First-principles data

transition-state theory on HSE06-D3(BJ)//r2SCAN+rVV10 gives the reaction Mo(CO)6 → Mo(CO)5* + CO at a full inhibitor layer of 1,2,4-triazole (bound by triazole + OH* → C2H2N3* + H2O; 2.7 per nm²), less one molecule per cell, on amorphous Al2O3 with 7.2 OH per nm² (1.11 nm² cell, gas at 10 Pa) (remark: not checked against measurements; one patch of a glass that a learned potential made; the slab has a lower form; with estimated vibrations) an activation energy for reaction out of the adsorbed state from the Arrhenius equation at 250 °C of 1.29 eV, a lg(k/s⁻¹) for the reaction starting from the adsorbed state, 250 °C of -0.1, a decadic logarithm of the reverse reaction rate constant, k in s⁻¹, at 250 °C of 6.6, a log10 of the first-order rate constant for desorption of the gaseous product in s⁻¹ at 250 °C of 12.9 and a log10 γ (γ = reaction probability per collision) at 250 °C of -11.2.
transition-state theory on rev-vdW-DF2//r2SCAN+rVV10 gives the reaction butanal → C4H7O* + H* (by C-H scission) on Pt (111), bare (1.07 nm² surface unit cell, gas-phase pressure of 10 Pa) (remark: this method missed its lab check on sticking probabilities; its electronic state is in doubt) an activation energy for reaction out of the adsorbed state from the Arrhenius equation at 250 °C of 0.07 eV, a lg(k/s⁻¹) for the reaction starting from the adsorbed state, 250 °C of 11.8, a decadic logarithm of the reverse reaction rate constant, k in s⁻¹, at 250 °C of 2.9 and a log10 γ (γ = reaction probability per collision) at 250 °C of -0.9.
transition-state theory on HSE06-D3(BJ)//r2SCAN+rVV10 predicts that the reaction O-H* + MoCp2H2 → O-MoH2(C5H5)* + CpH (with that O pulled off the surface; MoCp2H2 = bis(cyclopentadienyl)dihydridomolybdenum) on Cu2O(100) with bridging OH at an areal density of 5.6/nm², standing in for copper's native oxide (1.43 nm² surface unit cell, gas-phase pressure of 10 Pa) (remark: r2SCAN+rVV10 missed its lab check on sticking probabilities; its electronic state is in doubt; with estimated vibrations) has an activation energy for reaction out of the adsorbed state from the Arrhenius equation at 250 °C of 2.18 eV, a lg(k/s⁻¹) for the reaction starting from the adsorbed state, 250 °C of -8.9 and a log10 γ (γ = reaction probability per collision) at 250 °C of -15.7.
transition-state theory on r2SCAN+rVV10 predicts that the reaction Ru(EtCp)2 → C14H17Ru* + H* (by C-H scission; Ru(EtCp)2 = bis(ethylcyclopentadienyl)ruthenium) at a full inhibitor layer of butanal (bound by butanal → C4H7O* + ½ H2; 3.8 per nm²) on Ru (0001), bare (1.57 nm² surface unit cell, gas-phase pressure of 10 Pa) (remark: not checked against measurements; the inhibitors move aside, over an unknown barrier; with estimated vibrations) has an activation energy for reaction out of the adsorbed state from the Arrhenius equation at 250 °C of 1.30 eV, a log10 of the pre-exponential factor for the reaction from the adsorbed state in s⁻¹ at 250 °C of 12.8, a lg(k/s⁻¹) for the reaction starting from the adsorbed state, 250 °C of 0.3, a decadic logarithm of the reverse reaction rate constant, k in s⁻¹, at 250 °C of 7.5 and a log10 γ (γ = reaction probability per collision) at 250 °C of -11.1.
transition-state theory on r2SCAN+rVV10 gives the reaction HfCp(NMe2)3 → C11H22HfN3* + H* (by C-H scission; HfCp(NMe2)3 = (cyclopentadienyl)tris(dimethylamido)hafnium) at a full inhibitor layer of pivalic acid (bound by tBuCOOH → C5H9O2* + ½ H2; 3.4 per nm²), less one molecule per cell, on Cu (111), bare (1.48 nm² surface unit cell, gas-phase pressure of 10 Pa) (remark: not checked against measurements; an unconfirmed saddle; the inhibitors move aside, over an unknown barrier; with estimated vibrations) an activation energy for reaction out of the adsorbed state from the Arrhenius equation at 250 °C of 1.29 eV, a log10 of the pre-exponential factor for the reaction from the adsorbed state in s⁻¹ at 250 °C of 12.7, a lg(k/s⁻¹) for the reaction starting from the adsorbed state, 250 °C of 0.3, a decadic logarithm of the reverse reaction rate constant, k in s⁻¹, at 250 °C of 3.3 and a log10 γ (γ = reaction probability per collision) at 250 °C of -7.1.
transition-state theory on rev-vdW-DF2//r2SCAN+rVV10 predicts that the reaction N-H* + Hf(NMe2)4 → N-Hf(NMe2)3* + HNMe2 (Hf(NMe2)4 = tetrakis(dimethylamido)hafnium) at a full inhibitor layer of HCOOH (bound by HCOOH + NH2* → CHO2* + NH3; 4.3 per nm²), less one molecule per cell, on amorphous Si3N4 with 4.3 NH2 and 4.3 NH per nm² (1.16 nm² cell, gas at 10 Pa) (remark: not checked against measurements; an unconfirmed saddle; its edge-sharing tetrahedra may be unusually reactive; one patch of a glass that a learned potential made; the slab has a lower form; with estimated vibrations) has an activation energy for reaction out of the adsorbed state from the Arrhenius equation at 250 °C of 0.79 eV, a lg(k/s⁻¹) for the reaction starting from the adsorbed state, 250 °C of 5.5, a decadic logarithm of the reverse reaction rate constant, k in s⁻¹, at 250 °C of 8.2 and a log10 γ (γ = reaction probability per collision) at 250 °C of -8.6.
transition-state theory on r2SCAN+rVV10 gives the reaction O-[C3H9Si]* + WCl5 → O-WCl4* + [C3H9Si]Cl at a full inhibitor layer of (dimethylamino)trimethylsilane (bound by SiMe3(NMe2) + H* → SiC3H9* + C2H7N; 2.8 per nm²) on amorphous SiO2 with 4.1 OH/nm² (1.45 nm² surface unit cell, gas-phase pressure of 10 Pa) (remark: not checked against measurements; one patch of a glass that a learned potential made; the slab has a lower form; with estimated vibrations) an activation energy for reaction out of the adsorbed state from the Arrhenius equation at 400 °C of 1.91 eV, a log10 of the pre-exponential factor for the reaction from the adsorbed state in s⁻¹ at 400 °C of 12.6, a lg(k/s⁻¹) for the reaction starting from the adsorbed state, 400 °C of -1.7, a decadic logarithm of the reverse reaction rate constant, k in s⁻¹, at 400 °C of 6.3 and a log10 γ (γ = reaction probability per collision) at 400 °C of -15.2.
transition-state theory on ωB97M-V//r2SCAN+rVV10 gives the reaction Si-H* + SiH3(NSi2H6) → Si-SiH3* + disilazane on Si(100) (2×1) reconstructed surface with every dimer atom capped by one H (1.18 nm² surface unit cell, gas-phase pressure of 10 Pa) (remark: r2SCAN+rVV10 missed its lab check on sticking probabilities) an activation energy for reaction out of the adsorbed state from the Arrhenius equation at 250 °C of 1.87 eV, a lg(k/s⁻¹) for the reaction starting from the adsorbed state, 250 °C of -6.1, a decadic logarithm of the reverse reaction rate constant, k in s⁻¹, at 250 °C of -2.0 and a log10 γ (γ = reaction probability per collision) at 250 °C of -18.5.
transition-state theory on rev-vdW-DF2//r2SCAN+rVV10 predicts that the reaction OH* + aniline → NHPh* + H2O on amorphous Ta2O5 with 4.7 OH/nm² (1.27 nm² surface unit cell, gas-phase pressure of 10 Pa) (remark: this method missed its lab check on sticking probabilities; one patch of a glass that a learned potential made; the slab has a lower form) has an activation energy for reaction out of the adsorbed state from the Arrhenius equation at 250 °C of 1.22 eV, a lg(k/s⁻¹) for the reaction starting from the adsorbed state, 250 °C of 0.9, a decadic logarithm of the reverse reaction rate constant, k in s⁻¹, at 250 °C of 10.6 and a log10 γ (γ = reaction probability per collision) at 250 °C of -5.4.
transition-state theory on rev-vdW-DF2//r2SCAN+rVV10 gives the reaction WF6 → WF5* + F* at a full inhibitor layer of aniline (bound by aniline → C6H6N* + ½ H2; 4.5 per nm²), less one molecule per cell, on TiN (100), bare (1.78 nm² surface unit cell, gas-phase pressure of 10 Pa) (remark: not checked against measurements; from a constrained structure, not a true saddle; the adsorbed precursor is ionized, so this holds only at about one per cell; the rate leaves out the wait in a deeper state, so may be far too fast; the top may be a constrained point on the way into the layer; with estimated vibrations) an activation energy for reaction out of the adsorbed state from the Arrhenius equation at 400 °C of 0.34 eV and a lg(k/s⁻¹) for the reaction starting from the adsorbed state, 400 °C of 9.6.
transition-state theory on r2SCAN+rVV10 gives the reaction [C2H5S]* + MoCl5 → Cl* + [C2H5S]MoCl4 at a full inhibitor layer of ethanethiol (bound by EtSH → C2H5S* + ½ H2; 6.1 per nm²) on bare W(110) (1.48 nm² cell, gas at 10 Pa) (remark: not checked against measurements; each molecule is taken to wait as the bound ion; the adsorbed precursor is ionized, so this holds only at about one per cell; with estimated vibrations) an activation energy for reaction out of the adsorbed state from the Arrhenius equation at 400 °C of 1.81 eV, a log10 of the pre-exponential factor for the reaction from the adsorbed state in s⁻¹ at 400 °C of 11.4 and a lg(k/s⁻¹) for the reaction starting from the adsorbed state, 400 °C of -2.2.
transition-state theory on r2SCAN+rVV10 gives the reaction Mo(C6H6)2 → Mo(C6H6)* + C6H6 on AlN(0001) with 3/4 ML NH2 and 1/4 ML NH3 on the top-layer Al atoms (1.00 nm² surface unit cell, gas-phase pressure of 10 Pa) (remark: this method missed its lab check on sticking probabilities; a lower path may exist; an upper limit; from a constrained structure, not a true saddle; the polar slab has an unscreened field; with estimated vibrations) an activation energy for reaction out of the adsorbed state from the Arrhenius equation at 250 °C of 2.27 eV, a log10 of the pre-exponential factor for the reaction from the adsorbed state in s⁻¹ at 250 °C of 12.0 and a lg(k/s⁻¹) for the reaction starting from the adsorbed state, 250 °C of -9.9.
transition-state theory on optB88-vdW//r2SCAN+rVV10 predicts that the reaction Mo(C6H6)2 → Mo(C6H6)* + C6H6 on amorphous HfO2 with 6.7 OH per nm² (1.19 nm² cell, gas at 10 Pa) (remark: r2SCAN+rVV10 missed its lab check on sticking probabilities; a lower path may exist; one patch of a glass that a learned potential made; the saddle covers only part of the step; the saddle may be that of another motion) has an activation energy for reaction out of the adsorbed state from the Arrhenius equation at 250 °C of 1.58 eV, a lg(k/s⁻¹) for the reaction starting from the adsorbed state, 250 °C of -2.5 and a decadic logarithm of the reverse reaction rate constant, k in s⁻¹, at 250 °C of 9.5.
transition-state theory on HSE06-D3(BJ)//r2SCAN+rVV10 predicts that the reaction [C2H5O]* + MoCl5 → Cl* + [C2H5O]MoCl4 at a full inhibitor layer of ethanol (bound by EtOH + OH* → C2H5O* + H2O; 3.4 per nm²) on amorphous MoO3 with an OH density of 4.1 nm⁻², as a model of native Mo oxide (1.46 nm² surface unit cell, gas-phase pressure of 10 Pa) (remark: not checked against measurements; from a constrained structure, not a true saddle; one patch of a glass that a learned potential made; the products lie above the transition state; with estimated vibrations) has an activation energy for reaction out of the adsorbed state from the Arrhenius equation at 400 °C of 0.54 eV, a lg(k/s⁻¹) for the reaction starting from the adsorbed state, 400 °C of 9.2 and a log10 γ (γ = reaction probability per collision) at 400 °C of -0.1.
transition-state theory on rev-vdW-DF2//r2SCAN+rVV10 predicts that the reaction C6H6N* + H2O → aniline + OH* at a full inhibitor layer of aniline (bound by aniline + OH* → C6H6N* + H2O; 2.7 per nm²) on amorphous TiO2 with 4.1 OH per nm² (1.46 nm² cell, gas at 10 Pa) (remark: r2SCAN+rVV10 missed its lab check on layers' densities and losses; a lower path may exist; one patch of a glass that a learned potential made) has an activation energy for reaction out of the adsorbed state from the Arrhenius equation at 250 °C of 0.39 eV, a lg(k/s⁻¹) for the reaction starting from the adsorbed state, 250 °C of 8.8, a decadic logarithm of the reverse reaction rate constant, k in s⁻¹, at 250 °C of 5.6 and a log10 γ (γ = reaction probability per collision) at 250 °C of -2.9.
transition-state theory on optB88-vdW//r2SCAN+rVV10 predicts that the reaction O-H* + MoO2Cl2 → O-MoO2Cl* + HCl at a full inhibitor layer of bis(dimethylamino)dimethylsilane (bound by SiMe2(NMe2)2 + H* → SiC4H12N* + C2H7N; 2.3 per nm²) on hydroxylated (-111) surface of monoclinic ZrO2, with 4.5 bridging OH groups per nm² (1.33 nm² surface unit cell, gas-phase pressure of 10 Pa) (remark: not checked against measurements; an unconfirmed saddle; the reference layer relaxed to a lower form; with estimated vibrations) has an activation energy for reaction out of the adsorbed state from the Arrhenius equation at 400 °C of 1.90 eV, a lg(k/s⁻¹) for the reaction starting from the adsorbed state, 400 °C of -3.3 and a log10 γ (γ = reaction probability per collision) at 400 °C of -17.6.